monoclinic SrMn2F6 (010) (space group C2/m), t_film = 4.1 Å / r2SCAN (remark: not the ground state) / surface energy: 0.44 J/m²
tetragonal Y2Sb (001) (space group P4/nmm), t_film = 8.4 Å / PBEsol / surface energy: 0.91 J/m²
rhombohedral Ir3Cu2 (10-11) (space group R-3m), t_film = 4.6 Å / HSE06 (remark: doubtful: it includes the strain energy of another functional's geometry) / surface energy: 2.58 J/m²
tetragonal Co2Ni3 (110) (space group I4/mmm), t_film = 6.9 Å / PBEsol / surface energy: 2.80 J/m²
monoclinic AgAs2 (110) (space group P21/c), t_film = 11.9 Å / LDA (remark: doubtful: it includes the strain energy of another functional's geometry) / surface energy: 0.80 J/m²
hexagonal Ta2MoN3 (11-20) (space group P-6m2), t_film = 7.3 Å / HSE06 (remark: doubtful: it includes the strain energy of another functional's geometry) / surface energy: 2.76 J/m²
orthorhombic Pt5In (010) (space group Cmmm), t_film = 6.0 Å / r2SCAN+D3(BJ)+SOC (remark: doubtful: it includes the strain energy of another functional's geometry) / surface energy: 2.46 J/m²
tetragonal Ca3Mg4Sc (110) (space group P4/mmm), t_film = 5.3 Å / HSE06 (remark: doubtful: it includes the strain energy of another functional's geometry) / surface energy: 0.65 J/m²